Simulation summary

Crystal & Case & Theory & Remark & Result \\
\hline
gaseous LaI2(OH)⁻ & doublet, anion of: hydroxodiiodolanthanum & ωB97X-D3(BJ) & - & energy of zero-point vibrations 0.343 eV; lowest harmonic vibrational frequency 26 cm^-1; highest normal-mode frequency (harmonic) 3998 cm^-1 \\
H-Ge(100) surface (2×1, 1 H on each dimer atom) & etch step (*Ge)GeF3 + HF(g) + H2O(g) → *GeH + GeF4(g) + H2O(g) (HF breaking the last Ge-Ge back bond, with H2O as the proton's relay; once the site has reacted with 2 HF), simulation cell of 1.28 nm² & HSE06-D3(BJ)//r²SCAN+rVV10 with a ωB97M-V cluster correction & not checked against measurements & combined adsorption energy E_ads of both molecules in the pre-reaction complex (negative if favourable) -0.90 eV \\
SiBr2 on Si-terminated hexagonal MoSi2(10-11) & - & rev-vdW-DF2 & this method missed its lab check; some starts fell apart, so it may be short-lived & adsorption energy E_ads (negative = bound) -2.45 eV; ΔE_f (vs. HBr(g), SiH4(g), H2(g)) -2.67 eV \\
Gd-substituted wurtzite GaN (8.33% cation-site substitution) & (0001) film, +1% biaxial strain, Ga44Gd4N48 SQS cell, homogeneous polarization switching via the h-BN-like structure & r2SCAN meta-GGA & not checked against measurements & energy barrier for polarization reversal 463.3 meV per formula unit; total energy change on polarization reversal with the dopant configuration frozen 0.5 meV per formula unit \\